compound  case  theory  remark  energy to desorb the etch product [eV]
NiCl2(10-14) + 1 NiCl2 unit  reaction Ni(NMe2)2* → Ni(NMe2)2(g) at the added Ni atom (originally bonded to 4 Cl), surface unit cell of 1.44 nm²  RPBE//r²SCAN+rVV10  not checked against measurements; its electronic state is in doubt  0.05
ZrO2(-111) (monoclinic, fluorinated surface, 18.0 F/nm²)  reaction Zr(acac)* + 3 F* → Zr vacancy + ZrF3(acac)(g) at a top Zr atom (originally bonded to 6 F; already out on the surface, 6.4 Å from its lattice site), restructured surface, 1.33 nm² supercell  RPBE//r²SCAN+rVV10  not checked against measurements; includes a rearrangement of the surface; the surface has many rebuilt forms, and lower ones may exist; the surface is metastable, as it has a lower form  0.49
β-ZrF4(100) with one ZrF4 adunit  reaction ZrH3* + F* → ZrH3F(g) at the added Zr atom (originally bonded to 6 F), surface unit cell of 1.54 nm²  ωB97M-V//r²SCAN+rVV10  not checked against measurements  2.72
clean α-Al2O3(0001)  reaction AlCl3(CH3CN)* + 3 H* (on O) → Al vacancy holding 3 H + AlCl3(CH3CN)(g) at a top Al atom (originally bonded to 3 O), surface unit cell of 1.37 nm²  RPBE//r²SCAN+rVV10  not checked against measurements; a state may be metastable  1.18
sixfold-coordinated site on the α-AlF3 (01-12) surface  reaction Al(HCOO)3* → Al vacancy + Al(HCOO)3(g) at a top Al atom (originally bonded to 6 F), surface unit cell of 1.92 nm²  HSE06-D3(BJ)//r²SCAN+rVV10  not checked against measurements; a state may be metastable  6.07